First-principles data

When an O atom (bonded to 2 In and 1 Ga; 3.31 Å from the defect) at an O vacancy holding one H (charge -1; as H on metal; the missing O was bonded to 2 In and 1 Zn; nearest metals In at 1.9 Å, Zn at 2.2 Å, In at 2.2 Å, Ga at 3.3 Å and Ga at 3.6 Å) in InGaZnO4 in the amorphous state is calculated with HSE06 on r2SCAN geometries (remark: such values missed their lab check; a learned potential made the glass; it may ionize in a larger cell; metals trap two of the electrons, and in HSE06 such forms are almost never as stable as charge +1; includes a lasting rearrangement of the glass), the C_Q (e²qQ/h) of ¹⁷O is 3.56 MHz.